LAK on r2SCAN geometries run on InGaZnO4 with an amorphous structure, O atom (bonded to 3 In and 1 Ga; 2.95 Å from the defect) at an O vacancy (charge 0; the missing O was bonded to 1 In and 3 Ga; nearest metals Ga at 1.8 Å, Ga at 2.3 Å, Ga at 2.3 Å, In at 2.4 Å and Ga at 3.6 Å) (remark: such values missed their lab check; a learned potential made the glass; it may ionize in a larger cell; the sign means little, as η is near 1) finished: ¹⁷O quadrupole coupling C_Q (eQV_zz/h) = -2.56 MHz